Computed values

compound & symmetry & case & theory & remark & electron effective mass [m_e] & measured \\
\hline
CuGaSiO₄ & I2₁2₁2₁, no. 24 & external pressure of 3 GPa & TPSS & - & 0.55 & - \\
double perovskite ReSr$_2$LiO$_6$ & Fm-3m & uniaxial strain ∥ [111]: +1% & GGA-PBEsol & - & 0.89 & - \\
diamond (carbon) & - & - & DFT-LDA & - & 0.40 & electron mass 0.386 m_e (diamond, single crystal, conductivity, time-resolved cyclotron resonance) \\
In4SeS3 & P3m1 & - & revPBE+D3(BJ) & - & 0.13 & - \\
Nb$_4$Na$_2$O$_{11}$ & C2/m & - & r2SCAN+rVV10 & doubtful & 1.43 & - \\
beta-sodium disulfide & P6$_3$/mmc & P = 2 GPa & r²SCAN & - & 0.54 & - \\
HfSi2N4 & Imma & - & r²SCAN & - & 0.39 & - \\
MoWS$_3$Se & P3m1 & biaxially strained by +1% in the (0001) plane & GFN1-xTB (tight binding) & - & 0.94 & - \\
ZnMgO$_2$ & P3m1 & biaxially strained by +2% in the (10-10) plane & GGA-PBEsol & - & 0.24 & - \\
GaInAg$_2$O$_4$ & C2/m & - & r2SCAN+D3(BJ)-ATM & - & 0.32 & - \\
SnZrS$_3$Se & P3m1 & uniaxial strain ∥ [1-100]: +0.75% & vdW-DF & doubtful & 0.46 & - \\
NaSbTe$_2$ & R-3m & uniaxial strain ∥ [0001]: +3.6% & PBE+D3(BJ) & - & 0.13 & - \\
AgLi$_3$B$_4$C$_4$ & P2/m & - & GGA-PBE & - & 0.27 & - \\
TaGaBa$_4$O$_8$ & C2/m & uniaxial strain ∥ [100]: +2.4% & GGA-PBEsol & doubtful & 1.62 & - \\
InGa2AlO6 & Cm & -2% uniaxial strain along [100] & GGA-PBE & - & 0.25 & - \\
Tl3AsSe2S & Cm & - & GGA-PBEsol & - & 0.35 & - \\
TiO$_2$ (titanium dioxide) & P6$_2$22 & - & TPSS & - & 1.18 & TiO2 (anatase, I41/amd): electron mass 1 m_e (approximate) \\
M'-YTaO4 & P2/c & - & RPBE & - & 1.76 & - \\
MgZnIn4O8 & F-43m & - & GGA-PBEsol & - & 0.19 & - \\
ZrSSe & - & sheet, biaxial in-plane strain ε = +3% & GFN1-xTB (tight binding) & - & 1.27 & - \\
Al$_5$GaP$_6$ & Cm & uniaxial strain ∥ [010]: -1.6% & GGA-PBEsol & - & 0.33 & - \\
SnGeSeTe & Pm & shear strain of +3.6% between the [100] and [010] directions & GLLB-SC & - & 0.26 & - \\
MoSSe & P-6m2 & +2% uniaxial strain along [11-20] & DFT-LDA & - & 0.62 & - \\
Pb$_2$SSe & Amm2 & - & LDA (VWN) & - & 0.13 & - \\